DFT-r2SCAN predicts that a thin film exposing the (010) face of Ba₃IrO₆ (roughly 12 angstroms thick, using the ordered phase's crystallographic axes) (remark: not the ground state) has an EA of 3.42 eV.
HISS+SOC predicts that the (010) surface of BaAgSbSe3 in P21/m (4.2 Å film) has an EA of 2.75 eV.
HSE12s predicts that a (110) slab of tetragonal AlN in P4₂/mnm, tetragonal (slab thickness = 5.6 Å) has an EA of 3.75 eV. Experimentally, AlN (P63mc) has an electron affinity of 1.9 eV.
r2SCAN-L gives the (001) surface of NaAg2Cl3 in I4/mmm (16.4 Å film) an EA of 3.98 eV.
TM gives a (112̄0) slab of trigonal CaAg₂S₂ in P3̄m1, trigonal (slab thickness = 4.1 Å) an EA of 3.44 eV.
rMGGAC predicts that a freestanding sheet of monoclinic AsP in P2/m, monoclinic (2 ML) has an EA of 4.07 eV.
DFT-HSE06 gives the (11-20) surface of MgHg2ZnTe4 in R3m (4.5 Å film) an EA of 3.20 eV.
DFT-r2SCAN gives a (0001) slab of hexagonal TbH₃O₃ in P6₃/m, hexagonal (slab thickness = 8.8 Å) an EA of 1.85 eV.